Computed values

When Pb2CaO3 in Pnma is calculated with DFT-r2SCAN, the ΔE_f is -1.84 eV per atom.
When MgAg4CaS4 in P-3m1 is calculated with DFT-HSE06, the computed E_g^dir is 1.60 eV.
We ran DFT-r2SCAN on Ni4Ta5P4 in I4/m and found that its ΔE_f is -0.84 eV per atom.
When Zr7In3N2 in Cmmm is calculated with DFT-PBEsol, the magnetization M is 0.00 μ_B/atom.
We ran band alignment in G0W0 (on r2SCAN's bands) on a (010) slab of TaSb3O8 in Pc (remark: about 0.9 eV less on a face of like energy; a learned potential puts a cut that couldn't be used 0.23 J/m² lower) and found that its G0W0 ionization potential is 8.15 eV, its depth of the G0W0 quasiparticle conduction band edge below the vacuum level is 4.08 eV and its OER overpotential χ(O₂) supplied by the G₀W₀ valence band edge at pH 7 is 2.90 eV.
We ran r2SCAN+U on a neutral Ni vacancy in ZnNi9O10 in P-1 and found that its vacancy-induced change in total magnetic moment is 0.00 μB.
We ran HSE06+D3 on Pb7CdTi12O32 in Cm and found that its volume per atom is 13.1 Å3/atom.
We ran G₀W₀@r2SCAN on MgAl2O4 spinel in Fd-3m (against: GaN) and found that its computed G0W0 band gap is 8.74 eV.
When a (110) slab of CrFeZnO4 spinel in Imma is calculated with r2SCAN+U, the ionization potential (IP) is 5.02 eV.
We ran DFT-r2SCAN on a (10-12) slab of Ru3Cr in P63/mmc and found that its WF is 4.26 eV.
We ran DFT-r2SCAN on B2 OsHf and found that its density is 17.93 g cm⁻³, its energy relative to competing phases is -236 meV per atom, its cohesive energy is 8.01 eV per atom and its electronic density of states at the Fermi level N(E_F) is 0.13 per eV per atom.
We ran DFT-HSE06 on SrTe2S in P-421m and found that its computed E_g^dir is 1.15 eV and its computed E_g (with SOC) is 0.77 eV.
We ran r2SCAN+rVV10 on BiYCaS4 in P2/m and found that its shear modulus G is 33 GPa and its modulus of elasticity is 82 GPa.
We ran DFT-r2SCAN on In24GeSi23O72 in P312 and found that its ΔE_f is -2.34 eV per atom.
When Ir3ZrMg2 in Cmmm is calculated with DFT-r2SCAN, the shear modulus G is 89 GPa and the modulus of elasticity is 227 GPa.
We ran DFT-r2SCAN on the (01-15) surface of Gd in R-3m and found that its surface energy γ is 0.95 J/m².